Ti8AlC4 (space group I4/m), (100) surface by r2SCAN => γ_surf 2.17 J/m^2
CaAuBi (space group F-43m), (210) surface by r2SCAN => γ_surf 0.73 J/m^2
Fe5B6 (space group Cmmm), (151) surface by r2SCAN => γ_surf 2.07 J/m^2
V₅Co (space group Cmmm), (100) face by r2SCAN => γ_surf 2.63 J/m^2